We ran a mean-field microkinetic model on optB88-vdW//rev-vdW-DF2 (worse than guessing on published processes) on thermal ALD growth of tungsten on the W(110) surface from sequential pulses of W((CH₃)₃CN)2(N(CH₃)₂)2 and then NH₃ (doses: 10 Pa for 2 s then 100 Pa for 10 s, with 5 s purges) (remark: this model missed its lab check; the model has no sink for the precursor's carbon, so any that stays limits growth; no growth of W, with solid C favoured; that may be false, as this functional puts deposition too far uphill) and found that its net growth per cycle (GPC) of W at 100 °C is 0.00 atoms/nm² and its net growth per cycle (GPC) of W at 200 °C is 0.00 atoms/nm².